## WOI/t-WSi2(112) (Si-terminated)
detailed balance with unit sticking on RPBE//rev-vdW-DF2 results
remark: the same calculation in rev-vdW-DF2 missed its lab check on binding energies
log10 of the rate constant for desorption in s⁻¹ at 200 °C: -33.9
log10 of the rate constant for desorption in s⁻¹ at 300 °C: -24.7
log10 of the rate constant for desorption in s⁻¹ at 400 °C: -18.3